compound	space group	system	method	remark	surface formation energy [J/m²]
Al$_{3}$Zr$_{5}$N	P6$_{3}$/mcm	(10$\bar{1}$0) facet	PBEsol	-	1.80
NiMgGe$_{2}$O$_{6}$	C2/c	(130) facet	r²SCAN+U	-	1.11
NbMnLaSrO$_{6}$	Pc	(001) facet	r²SCAN	-	1.18
Ag2S3	Fdd2	(111) surface	r²SCAN	-	0.21
DyMnOs	Cmcm	(001) surface	r²SCAN	-	1.76
Ti$_{5}$Si$_{4}$	P4$_{1}$2$_{1}$2	(111) facet	r²SCAN	-	2.23
triclinic zinc molybdenum oxide	-	(001) facet	r²SCAN	-	0.37
TiBi$_{2}$O$_{5}$	Cmc2$_{1}$	(100) facet	r²SCAN	-	0.75
Ir$_{3}$Zr$_{2}$Hf	Immm	(001) facet	r²SCAN	-	1.65
Ga$_{3}$Ta$_{5}$	I4/mcm	(213) facet	r²SCAN	-	2.40
Cd$_{3}$TeSe$_{2}$	Imm2	(100) facet	r²SCAN	-	0.32
TlAgCdTe3	Cm	(31-2) surface	r²SCAN+rVV10	-	0.38
defect chalcopyrite cadmium aluminum sulfide	I$\bar{4}$	(101) facet	r²SCAN	may be polar	0.62
Pd$_{3}$RhSi$_{8}$	Pm$\bar{3}$m	(221) facet	r²SCAN	-	0.99
SnInCuS$_{4}$ thiospinel	Imma	(103) facet	r²SCAN	-	0.53
Pd$_{9}$TiLa$_{2}$	P4/mmm	(113) facet	r²SCAN	-	1.34
Ho$_{2}$TeS$_{2}$	Immm	(103) facet	r²SCAN	-	0.54
PbCs$_{2}$Te$_{3}$	C2/m	(110) facet	r²SCAN+rVV10	-	0.19
ZnCa$_{2}$AsN	P2$_{1}$/m	(001) facet	r²SCAN	-	0.75
Th2In	I4/mcm	(201) surface	r²SCAN+rVV10	-	1.41
SnNb$_{5}$	Cmmm	(131) facet	r²SCAN	-	1.98
Nb4Ni4Si7	I4/mmm	(321) surface, no spin	r²SCAN	-	2.15
LaNiRhGa2	P4/nmm	(001) surface, no spin	r²SCAN	-	1.24
Zn$_{2}$SiSe$_{4}$	I$\bar{4}$	(103) facet	r²SCAN+rVV10	may be polar	0.68
MgZr2N3	Pnma	(102) surface	r²SCAN	-	1.53
InCu$_{31}$Ba$_{16}$O$_{32}$	C2/m	(110) facet	r²SCAN	may be polar	0.80
GaPdLu	Pnma	(101) facet	r²SCAN	-	1.27
LiNbO3-type ReLiO$_{3}$	-	(01$\bar{1}$2) facet	r²SCAN+rVV10	-	1.29
erbium copper germanide Er₂CuGe₆	Amm2	(010) surface plane	r²SCAN	-	0.90
Y$_{6}$As$_{5}$Se	C2/m	(131) facet	r²SCAN	-	0.72
Aurivillius-phase barium bismuth tantalate	I4/mmm	(101) facet	r²SCAN	-	0.99
Sn$_{4}$In$_{7}$Cd$_{4}$CoAs$_{16}$	I$\bar{4}$	(100) facet	r²SCAN+rVV10	-	0.71